First-principles data

| Compound | Space group | Case | Functional | Remark | Result |
|---|---|---|---|---|---|
| β-Si3N4(0001) with a NH2 coverage of 6.0 nm⁻² and a NH coverage of 6.0 nm⁻² | - | etch step (*N)Si(OH)3 + HCOOH(g) → *NH + Si(OCHO)(OH)3(g) (HCOOH breaking the last Si-N back bond; once the site has reacted with 2 H2O), 1.50 nm² cell | RPBE//r²SCAN+rVV10 | r2SCAN+rVV10 missed its lab check on barriers | energy barrier from the adsorbed state 1.72 eV; E_TS relative to the separated reactants 1.33 eV; E_TS − E_products(ads) 2.30 eV |
| gas-phase dissociation AlCl(NMe3) → Al(NMe3) + Cl | - | - | CCSD(T)//ωB97X-D3(BJ) | not checked against measurements | 0 K bond dissociation energy 5.17 eV |
| amorphous In-Ga-Zn-O (In:Ga:Zn = 4:1:1) | - | O atom (bonded to 3 In; 3.72 Å from the defect) at interstitial H (charge -1; as a hydroxyl; nearest metals Zn at 2.2 Å, In at 2.4 Å, In at 2.6 Å, Ga at 2.7 Å and Zn at 3.2 Å) | LAK on r²SCAN geometries | such values missed their lab check; a learned potential made the glass; the structure isn't a minimum in HSE06; metals trap two of the electrons, and in HSE06 such forms are almost never as stable as charge +1; includes a lasting rearrangement of the glass | nuclear quadrupole coupling constant C_Q of ¹⁷O 4.81 MHz |
| SiMe3(NHSiMe3) adsorbed on hydroxylated α-Al2O3(0001), with 15.3 bridging OH per nm² | - | coverage 0.73 per nm², intact | r²SCAN+rVV10 | - | distortion energy of the surface on adsorption 0.02 eV; deformation energy of the adsorbate 0.09 eV; interaction energy of the strained adsorbate and surface in the distortion/interaction analysis -0.90 eV; nonlocal dispersion contribution to the adsorption energy -0.52 eV |
| an isolated pair of neutral As and La atoms | - | lowest electronic state found, spin-unrestricted | scalar-relativistic LDA | unlike r2SCAN's | N↑ − N↓ at 1.5 Å separation 0.00 |
| layered hexagonal (held flat) GaN with In on 33.3% of the cation sites | - | clamped to the wurtzite phase's (0001) plane at +2% biaxial strain, one quasi-random Ga32In16N48 cell | r²SCAN+rVV10 | - | volume/cation 24.62 Å^3; c/a axial ratio 1.497; mean in-plane stress (tensile positive) -8.0 GPa |
| ordered In0.125Al0.875N | Cm | sodium dopant on an indium site, an ordered alloy | r²SCAN with HSE06 band edges + a polaron self-interaction correction | an unsure finite-size correction; such peaks were too low in GaN | luminescence peak if a centre of charge -1 captures an electron radiatively 1.59 eV |
| In on W's site in free-standing monolayer 2H-WSe2 | - | - | r²SCAN+rVV10 | such values missed their lab check | trap level E_t − E_v (0/+) -0.08 eV; trap depth E_c − E_t (0/+) 1.78 eV; position of the +1/0 defect transition level relative to E_vac -5.42 eV; trap level E_t − E_v (-/0) 1.03 eV; trap depth E_c − E_t (-/0) 0.67 eV; position of the 0/-1 defect transition level relative to E_vac -4.31 eV |
| gas-phase dissociative ionization e⁻ + SiMe(NMe2)3 → SiMe(NMe2)2⁺ + NMe2 + 2 e⁻ | - | - | r²SCAN-D4//ωB97X-D3(BJ) | not checked against measurements | thermochemical threshold at 0 K 9.01 eV |
| amorphous ternary oxide containing indium and gallium in a mole ratio of 3 to 1 | - | O atom (bonded to 3 In and 1 Ga; 2.75 Å from the defect) at an O vacancy holding one H (charge -1; as H on metal; the missing O was bonded to 3 In and 1 Ga; nearest metals Ga at 1.3 Å, In at 1.7 Å, In at 2.6 Å, In at 2.6 Å and In at 3.7 Å) | DFT-r2SCAN | not checked against measurements; a learned potential made the glass; metals trap two of the electrons, and in HSE06 such forms are almost never as stable as charge +1; without the cell's charged background, about 0.2 eV higher per unit of positive charge; with the core hole its sign may differ | initial-state oxygen 1s core-electron binding energy minus its mean value in the film without defects 0.00 eV; O 1s binding energy shift in the initial-state approximation, relative to the same atom without the defect -0.02 eV |
| OH adsorbed on Al/Ir-terminated IrAl(110) | - | 1.02 nm² cell | optB88-vdW//rev-vdW-DF2 | not checked against measurements; the surface itself rearranges | E_f per adsorbate at 11.7 nm⁻² (average, referenced to H2O(g) and H2(g)) -0.79 eV; E_f per adsorbate at 13.7 nm⁻² (average, referenced to H2O(g) and H2(g)) -0.77 eV; E_f per adsorbate at 15.6 nm⁻² (average, referenced to H2O(g) and H2(g)) -0.71 eV |
| Ru/θ-TaN(0001) (single adatom, clean Ta-terminated surface) | - | - | r²SCAN+rVV10 | this method missed its lab check on metal adatoms; the program warned about an electronic state; the slab's magnetism may be an artefact | atomic adsorption energy with respect to the isolated atom (negative means binding) -6.984 eV |
| Rh | Fm-3m | unsupported (100) film with a thickness of 0.76 nm, made, 4 atomic layers, with 6.9 O atoms/nm² adsorbed in an ordered layer on the top face, 300 K, current along [011] | PBEsol on rescaled r²SCAN geometries | not checked against measurements; for the clean film: functionals differ widely on its moments | ballistic conductance normalized to the clean-film value in the same crystallographic direction 0.559 |
| amorphous InGaZnO4 (cooled at 3 K/ps) | - | O atom (bonded to 1 In and 3 Zn; 2.88 Å from the defect) at an O vacancy holding one H (charge +1; as H on metal; the missing O was bonded to 1 Ga and 3 Zn; nearest metals Ga at 1.8 Å, Zn at 1.9 Å, Zn at 2.9 Å, Zn at 3.1 Å and Ga at 3.3 Å) | LAK on r²SCAN geometries | such values missed their lab check; a learned potential made the glass; includes a lasting rearrangement of the glass | nuclear quadrupole coupling constant C_Q of ¹⁷O -0.78 MHz |
| α-quartz SiO2 | - | interstitial copper atom, charge 0, spin 1/2, about C2 symmetry, nucleus: O with 2 Si at 1.60 to 1.64 Å, 3.56 Å from the atom with the most spin, mean of 2 alike | DFT-HSE06 | this charge is never the stable one | p-orbital spin population in the atom's PAW sphere 0.006 electrons |
| amorphous ternary oxide containing indium and gallium in a mole ratio of 1 to 1 | - | O atom (bonded to 2 In and 1 Ga at 1.85 to 2.15 Å) (the lower in coupling of 2 such), defect-free, quenched sample 4 | r²SCAN with semicore states | such values missed their lab check; a learned potential made the glass | nuclear quadrupole coupling constant C_Q of ¹⁷O 3.84 MHz |
| Si(100)-(2×1) surface with all dimers doubly occupied by F (one per dimer atom) | - | recoil ejection of F from the surface, kick along the outward normal to the F atom, which has 1 F-Si bond to the surface and is outermost, 1.18 nm² cell at 0 K | r²SCAN molecular dynamics | not checked against measurements | outward E_kin of F after escape (estimate for 6.914 eV recoil) 0.19 eV; outward E_kin of F after escape (estimate for 8.305 eV recoil) 1.87 eV |
| two-atom system of uncharged Sb and Re in free space | - | lowest electronic state found, relative to the separate atoms | scalar-relativistic LDA | not checked against measurements | pair potential V(r) at r = 0.9 Å 461.8 eV; pair potential V(r) at r = 1 Å 291.8 eV |
| In on Mo's site in free-standing monolayer 2H-MoTe2 | - | - | dielectric-dependent range-separated hybrid r²SCAN | such values missed their lab check | trap level E_t − E_v (2-/-) 1.67 eV; trap depth E_c − E_t (2-/-) 0.23 eV; position of the -1/-2 defect transition level relative to E_vac -3.73 eV |
| a rearranged form of bare β-Ga2O3(010), after replacing 7.3 O per nm² by S | - | 1.37 nm² cell | HSE06//r²SCAN+rVV10 | a rebuilt layer, which a real surface needn't reach | change in the vacuum level from the unmodified surface, with potentials aligned deep in the slab -0.66 eV |
| first intermediate in the aqueous cleavage of the Si-N bond of Si(NH2)3-NHCH3 (a cluster model of SiCN) by water (helped by H3PO4) | - | 3 further explicit waters, etchant at 1 mol/L, associative path; at this point: adduct | B3LYP-D4/C-PCM | - | Si–N(leaving group) distance 1.985 angstrom; length of the new Si-O bond 1.882 angstrom; angle θ between the newly formed bond and the bond to the leaving group (LG) 178 ° |
| Pca2₁ Hf0.5Zr0.5O2 with 12.5% Al on cation sites, compensated by vacancies on 3.12% of O sites | - | stress-free, one quasi-random Hf14Zr14Al4O62 cell | r²SCAN+rVV10 | not checked against measurements; the polar phase is strongly distorted; a more distorted form of the stress-free polar phase is lower | ε_∞ (mean) 4.68 |
| Σ3 (110) twist grain boundary in CsCl-type RuAl | - | - | DFT-r2SCAN | - | maximum interstitial hole radius (hole center to nearest nucleus) 1.88 angstrom |
| HfO2 (polar orthorhombic, No. 29) doped with Y on 3.12% of cation sites and F on 1.56% of anion sites | - | stress-free, one quasi-random Hf31YO63F cell, uniform polarization reversal with the polar and spacer layers swapping roles | HSE06 on r²SCAN+rVV10 geometries | another path to the same state is lower | computed band gap E_g (at the transition state) 6.72 eV |